Computed values

Crystal; Space group; Case; Functional; Remark; Result
gaseous GeH3(tBu); -; name: (tert-butyl)germane; r2SCAN-D4//ωB97X-D3(BJ); not checked against measurements; "first vertical ionization energy 9.41 eV; ionization energy (adiabatic) 8.45 eV"
a-InGaZnO₄ at a low density of 4.75 g/cm³; -; "In atom (neighbours O at 2.16, 2.19, 2.19 and 2.29 Å; H at 1.72 Å; nearest metal Ga at 2.93 Å; 1.72 Å from the defect) at an O vacancy holding one H (charge -1; as H on metal; the missing O was bonded to 3 In; nearest metals In at 1.6 Å, In at 1.9 Å, In at 2.1 Å, Zn at 3.0 Å and Zn at 3.3 Å)"; HSE06 ΔSCF on r2SCAN geometries; "not checked against measurements; a learned potential made the glass; it may ionize in a larger cell; metals trap two of the electrons, and in HSE06 such forms are almost never as stable as charge +1; without the cell's charged background, about 0.2 eV higher per unit of positive charge"; E_B(In 3d) − ⟨E_B(In 3d, defect-free film)⟩ -0.46 eV
SiH2 adsorbed on Pt(111); -; -; rev-vdW-DF2; this method missed its lab check; formation energy relative to SiH₄(g) and H₂(g) -1.85 eV
single adatom of Co on the Ta(110) substrate capped with one pseudomorphic Mo layer; -; -; transition-state theory on PBEsol with r2SCAN+rVV10's prefactor; "not checked against measurements; the added element's arrangement is assumed; the prefactor is assumed, and may be tenfold off"; "adatom-surface atom exchange rate per path at 25 °C 14 s⁻¹; adatom-surface atom exchange rate per path at 100 °C 2300 s⁻¹; adatom-surface atom exchange rate per path at 250 °C 790000 s⁻¹; adatom-surface atom exchange rate per path at 400 °C 2e+07 s⁻¹"
AlHCl(a) → AlH(a) + Cl(a) on the W(110) facet; -; -; rev-vdW-DF2; this method puts whole depositions too far uphill; ΔE of reaction with adsorbates at infinite separation 0.02 eV
amorphous HfO₂ with 6.7 OH/nm²; -; "reaction HfCl4 → HfCl3* + Cl* at a full inhibitor layer of butylphosphonic acid (bound by BuPO3H2 + OH* → PC4H10O3* + H2O; 3.3 per nm²), supercell area of 1.19 nm²"; r2SCAN+rVV10; "not checked against measurements; one patch of a glass that a learned potential made"; energy of the adsorbed products relative to the separated reactants -1.30 eV
clean molybdenum (110) surface; -; Mo(CO)6 adsorbed, surface cell area 1.12 nm², p = 10 Pa; transition-state theory on r2SCAN+rVV10; the adsorbed molecule has a nearly broken bond; lg θ_eq for molecular adsorption at 250 °C, with no reactions considered 0.0
hexagonal GaN; -; interstitial F (Fᵢ), total magnetic moment 0 μB for q = +1 and 1 μB for q = 0; HSE; "one charge is never the lowest (negative U); one vibration describes it poorly; such barriers missed their lab check, and real ones can be far lower"; "electron capture barrier E_b (classical, CCD, initial charge state q = +1) 0.09 eV; classical hole capture barrier at charge 0 from the configuration coordinate diagram 0.31 eV"
SiC; P63mc; interstitial Cu at the double Shockley stacking fault (6,2) on (0001), 4H polytype, Zhdanov numbers counted towards the Si face, charge +1; r2SCAN (VASP); -; "q_Bader(Cu) at the lowest-energy site in or beside the fault 0.3 e; closest copper–carbon contact at the energetically preferred site in or adjoining the fault 1.962 Å; Bader charge of Cu far from the fault 0.3 e; shortest Cu–C bond length far from the fault 1.963 Å"
dissociation of Al(CH₃CH(CH₂)CH₃)(CH₃)* into Al(CH₃)* and CH₃CH(CH₂)CH₃* on Al-terminated Al₃Ta(110); -; -; harmonic transition-state theory on optB88-vdW//rev-vdW-DF2; "the same calculation in rev-vdW-DF2 missed its lab check on barriers; no saddle was found on the path"; "log10(k_f/s⁻¹) at 200 °C 12.0; log10(k_f/s⁻¹) at 300 °C 12.5; log10(k_f/s⁻¹) at 400 °C 12.9; lg(k_rev/s⁻¹) at 300 °C, site-normalised, unit coverages 13.1"
isolated neutral Rh–Sb atom pair; -; lowest-lying state found, measured from the free-atom dissociation limit; scalar-relativistic Hartree-Fock; not checked against measurements; "potential energy of interaction with the atoms 0.8 Å apart 645.4 eV; potential energy of interaction with the atoms 0.9 Å apart 407.7 eV; potential energy of interaction with the atoms 1 Å apart 264.3 eV; potential energy of interaction with the atoms 1.1 Å apart 173.6 eV; potential energy of interaction with the atoms 1.2 Å apart 114.4 eV; potential energy of interaction with the atoms 1.3 Å apart 74.63 eV"
NH₂/NH-terminated β-Si₃N₄(0001) with 6.0 NH₂ nm⁻² and 6.0 NH nm⁻²; -; "Si atom (in H4NSi; bonded to 2 H and N, and to N of the surface) of the adsorbed product of the step N-SiH2I* + NH3 → N-SiH2(NH2)* + HI (earlier: SiH2I2 binds at N-H and loses I as HI), surface coverage 0.67 nm⁻²"; HSE06 ΔSCF on r2SCAN+rVV10 geometries; "not checked against measurements; the product may have lower forms"; Si 2p3/2 core-electron binding energy shift (ΔCEBE) from Si attached to 2 H and 2 I in an isolated SiH₂I₂ molecule -2.66 eV
BaGe₃Pt; I4mm; cell and coordinates from the r²SCAN meta-GGA; HSE; -; "Sharvin conductance per unit area through the (001) plane 0.342 ×10¹⁵ S/m²; Sharvin conductance per unit area through the (100) plane 0.441 ×10¹⁵ S/m²; Sharvin conductance per unit area through the (110) plane 0.436 ×10¹⁵ S/m²; Sharvin conductance per unit area through the (101) plane 0.433 ×10¹⁵ S/m²; Sharvin conductance per unit area through the (111) plane 0.433 ×10¹⁵ S/m²"
amorphous In-Ga-Zn oxide (In:Ga:Zn = 5:1:6); -; "O atom (bonded to 2 In and 1 Zn; 2.91 Å from the defect) at an O vacancy (charge 0; the missing O was bonded to 2 In and 2 Zn; nearest metals Zn at 2.1 Å, In at 2.3 Å, Zn at 2.3 Å, In at 2.5 Å and Zn at 2.9 Å)"; r²SCAN; "not checked against measurements; a learned potential made the glass; it may ionize in a larger cell; with the core hole its sign may differ"; "ΔE_B(O 1s, initial state) with respect to the pristine-film O average 0.24 eV; defect-induced initial-state shift in the O 1s binding energy of the same atom 0.45 eV"
gas-phase reaction LaEt3 → LaEt2 + Et; -; -; a collision-limit estimate on PBE0-D3(BJ); not checked against measurements; "log10 k_∞ (s⁻¹), upper bound, 200 °C -8.0; log10 k_∞ (s⁻¹), upper bound, 300 °C -3.1; log10 k_∞ (s⁻¹), upper bound, 400 °C 0.3"
carbon-doped oxide (SiCOH) with one CH3 for every three Si (amorphous Si₃₀C₁₀O₅₅H₃₀ model); -; reaction Si-CH3 + NH3 → Si-NH2 + CH4 of one molecule with one Si-CH3 bond, a single typical 1.83 Å bond between the attacked Si (bound to 3 O, 1 C) and the leaving C (bound to 3 H, 1 Si, angles to the bond 109°, 111°, 112°); PBE0-D3(BJ) on r2SCAN+rVV10 geometries; "the same calculation in r2SCAN+rVV10 missed its lab check on reaction energies; the glass is a bond-switching model"; ΔE_r (free gas + empty glass → reacted glass + free gaseous byproduct, < 0 if favorable) -0.62 eV
process MoF₃(NH₂)(g) + e⁻ → MoF₂(NH₂)(g) + F⁺(g) + 2e⁻; -; -; ωB97M-V//ωB97X-D3(BJ); not checked against measurements; thermodynamic threshold (T = 0 K) 22.00 eV
H-terminated Si(001)-(2×1) under −3.0% biaxial strain; -; "reaction PH3(g) + H* → PH2* + H2(g) (exchange with a surface group; the two bonds swap partners) at a surface Si atom, surface supercell of 2.22 nm²"; HSE06-D3(BJ)//r2SCAN+rVV10; not checked against measurements; "reactant adsorption energy (negative if bound) -0.27 eV; reaction energy from separated reactants to separated products -0.36 eV; energy of reaction from isolated reactants to adsorbed products, before any product desorbs -0.39 eV; desorption energy of the gaseous product 0.03 eV"
Si substituting for Al at the coincidence interface of Al-terminated θ-CuAl2(001) with two sheets of graphene; -; substituting on the most compressed Al site, one solute atom per 1.08 nm², matched at 3:20 surface cells, rotated by 15°, graphene strained by 3.5% and -0.4%; r2SCAN+rVV10; "not checked against measurements; an idealized interface, with no sites tried inside the graphene"; solute binding energy relative to a substitutional site in bulk CuAl₂, negative if bound 0.12 eV
In₂NSr₄; I4₁/amd; cell and coordinates from the r²SCAN meta-GGA; HSE06 + Boltzmann transport with a constant relaxation time; "the same calculation in r2SCAN missed its lab check on Hall coefficients for a constant mean free path; so anisotropic that a polycrystal's value can lie far from the mean"; "weak-field ordinary Hall coefficient at 295 K with the magnetic field along the a axis 22.1 ×10⁻¹⁰ m³/C; ordinary Hall coefficient R_0 in the low-field limit (T = 295 K, H ∥ c, negative for electrons) 5.76 ×10⁻¹⁰ m³/C; direction-averaged ordinary low-field Hall coefficient R_H at 295 K (negative for electrons) 16.6 ×10⁻¹⁰ m³/C"
the gas-phase ion-pair formation e⁻ + Fe(C2Me2)(CO)3 → Fe(CO)3⁻ + MeC≡CMe⁺ + e⁻; -; C2Me2: 2-butyne; PBE0-D3(BJ)//ωB97X-D3(BJ); "not checked against measurements; the double hybrid and the other functionals disagree; a ground state's spin is unsure"; thermodynamic threshold (T = 0 K) 9.25 eV
clean TiN (100) facet; -; "reaction [C2H5O]* + MoOCl4 → Cl* + [C2H5O]MoOCl3 at a full inhibitor layer of ethanol (bound by EtOH → C2H5O* + ½ H2; 6.7 per nm²), less one molecule per cell,, surface cell area 1.78 nm², p = 10 Pa"; transition-state theory on r2SCAN+rVV10; "not checked against measurements; no saddle was found; the adsorbed product is only the whole precursor, with a bridging ligand; the products lie above the transition state; with estimated vibrations"; "log10 of the site-normalised net rate (s⁻¹) at 250 °C, parallel reactions not considered -8.0; log10 of the site-normalised net rate (s⁻¹) at 400 °C, parallel reactions not considered -1.7; log10 of the site-normalised net rate (s⁻¹) at 550 °C, parallel reactions not considered 2.3"
a 4-atom Zn cluster on monolayer WSe2; -; unreacted with the surface; rev-vdW-DF2; the same calculation in r2SCAN+rVV10 missed its lab check; energy of the heaped or upright form less the flat-lying form -0.11 eV
gaseous Mo(OMe)3⁻; -; triplet, anion of: trimethoxomolybdenum; B2GP-PLYP-D3(BJ)//ωB97X-D3(BJ); -; electronic spin-state splitting E_quintet − E_triplet 0.25 eV
isolated W adatom on a 1T-HfS₂ monolayer; -; -; GGA-PBEsol; the same calculation in r2SCAN+rVV10 missed its lab check on metal adatoms; adsorption energy relative to the free atom (negative = bound) -5.680 eV
In-Ga-Zn oxide (amorphous, 1:4:1 metal atomic ratio); -; "O vacancy (charge +1; the missing O was bonded to 3 Ga and 1 Zn; nearest metals Ga at 1.7 Å, Ga at 2.0 Å, Ga at 2.4 Å, Zn at 2.6 Å and Ga at 3.6 Å)"; HSE06 on r2SCAN geometries; "not checked against measurements; a learned potential made the glass; this form is never the stable one in HSE06"; "standard deviation of the full EPR spectrum due to In, Ga and H hyperfine splittings 74.8 mT; rms EPR linewidth ΔB_rms (whole pattern, In, Ga and H hyperfine structure, top-contributing nucleus left out) 20.8 mT; fractional spin participation ratio in a supercell of approximately 170 atoms 0.035"
the gas-phase ion-pair formation e⁻ + RhMe(CO)2 → Rh(CO)2⁺ + CH3⁻ + e⁻; -; -; CCSD(T)//ωB97X-D3(BJ); "not checked against measurements; a ground state's spin is unsure"; thermodynamic threshold (T = 0 K) 10.09 eV
Mo₅Si₃; I4/mcm; Mo excess of 0.2 at.%; r2SCAN + transition-state theory with r2SCAN vibrations; "this method missed its lab check on diffusion in compounds; a lower path may exist"; "E_a(Mo, ⊥ c, 300 °C) for net transport, non-tracer 5.07 eV; log10 of the mass-transport (not tracer) diffusion coefficient of Mo in cm²/s at 100 °C in the basal plane -70.2; log10 of the mass-transport (not tracer) diffusion coefficient of Mo in cm²/s at 300 °C in the basal plane -46.9; log10 of the mass-transport (not tracer) diffusion coefficient of Mo in cm²/s at 400 °C in the basal plane -40.1; pre-exponential factor of the net-transport (non-tracer) diffusion coefficient of Mo in the basal plane 0.005 cm²/s; basal-plane activation volume ΔV* of the net-transport diffusion coefficient of Mo (not the tracer coefficient) 0.92 atomic volumes"
In-Ga-Zn oxide (amorphous, 1:1:2 metal atomic ratio); -; "O atom (bonded to 1 Ga and 3 Zn; 3.87 Å from the defect) at interstitial H (charge -1; as a hydroxyl; nearest metals Ga at 2.3 Å, Zn at 2.4 Å, Zn at 2.5 Å, Ga at 2.6 Å and In at 2.8 Å)"; LAK on r2SCAN geometries; "such values missed their lab check; a learned potential made the glass; metals trap two of the electrons, and in HSE06 such forms are almost never as stable as charge +1; includes a lasting rearrangement of the glass"; ¹⁷O quadrupolar coupling constant C_Q -2.46 MHz
zinc blende AlP; -; substitutional In impurity at the Al site (InAl), charge state 0, defect concentration 1×10²⁰ cm⁻³, T = 300 K, within the RTA; PBEsol (partly with r2SCAN force constants) + T-matrix and Boltzmann transport; the same calculation in r2SCAN missed its lab check; "50% accumulation frequency of the lattice thermal conductivity 3.4 THz; cutoff phonon mean free path for 50% accumulation of κ_lat 86 nm"
gas-phase reaction [In(vinyl)3]2 → 2 In(vinyl)3; -; -; a collision-limit estimate on CCSD(T)//PBE0-D3(BJ); not checked against measurements; "log10 k_∞ (s⁻¹), upper bound, 200 °C 10.0; log10 k_∞ (s⁻¹), upper bound, 300 °C 11.6; log10 k_∞ (s⁻¹), upper bound, 400 °C 12.6"
the reaction Ta((CH3)3CN)(NH2)* → Ta(NH2)* + (CH3)3CN* on N-terminated ε-TaN(10-11); -; -; RPBE//rev-vdW-DF2; -; energy barrier for the surface reaction from the adsorbed initial state 1.20 eV